formula, case, method, remark, Maxwellian electron-impact ionization rate coefficient at Te = 2 eV [m³/s], Maxwellian electron-impact ionization rate coefficient at Te = 3 eV [m³/s], Maxwellian electron-impact ionization rate coefficient at Te = 5 eV [m³/s], Maxwellian electron-impact ionization rate coefficient at Te = 10 eV [m³/s]
gaseous IrO2H, name: hydridodioxoiridium, binary-encounter-Bethe (BEB) theory on G0W0 levels//ωB97X-D3(BJ), not checked against measurements, 1.2e-16, 1.2e-15, 8.9e-15, 5.2e-14
gaseous Ru(iPrCp)2, name: bis(isopropylcyclopentadienyl)ruthenium, binary-encounter-Bethe (BEB) theory on G0W0 levels//ωB97X-D3(BJ), not checked against measurements, 2.8e-15, 1.6e-14, 8.5e-14, 3.8e-13
gaseous CH2FI, name: fluoroiodomethane, binary-encounter-Bethe (BEB) theory on G0W0 levels//ωB97X-D3(BJ), not checked against measurements, 3.4e-16, 2.5e-15, 1.5e-14, 6.8e-14
gaseous PMe2(OiPr), name: isopropoxydimethylphosphine, binary-encounter-Bethe (BEB) theory on G0W0 levels//ωB97X-D3(BJ), not checked against measurements, 5.5e-16, 4.2e-15, 2.7e-14, 1.4e-13